NbFe8Al3 (space group P3m1, #156) was studied in DFT (LDA), where its density of electronic states g(E) within roughly 0.4 eV on either side of the Fermi level equals 1.074 states/eV per atom, its spin polarization around the Fermi energy equals 0.16 % and its largest local magnetic moment (spin contribution) equals 1.598 μ_B. Se substituting for O (site 2 of 3) in thortveitite-type Sc2Ge2O7 (space group C2/m) (1 in 21) was studied in DFT (LDA), where its calculated maximum bandgap in the neighbourhood of the Fermi energy equals 3.070 eV and its calculated highest occupied to lowest unoccupied eigenvalue gap equals 3.070 eV.